Q: What does r2SCAN+rVV10 give for a single W adatom on the Cu(100) surface alloy with 25 at.% Mn in the outermost layer (remark: not checked against measurements; the adatom is metastable, as it's lower once it enters or rearranges the surface; functionals disagree on its spin; the added element's arrangement is assumed)?
A: The activation energy for adatom exchange with a surface atom is 0.602 eV.